[DFT (r2SCAN)] K2GeI4 [No. 139] (remark: without LO-TO splitting): highest phonon wavenumber at q = 0 (without LO–TO splitting) = 107 cm^-1